Calculated properties

We ran PBEsol with spin–orbit coupling on intermetallic Ta4NbRh (#65) and found that its plasma energy is 4.9 eV, its root mean square Fermi speed is 0.54 ×10⁶ m/s, its states of both spins at Fermi level is 0.52 per eV per atom, its electron phonon coupling lambda is 0.26, its transport electron phonon coupling is 0.26 and its phonon energy below which half of the transport coupling lies is 18 meV.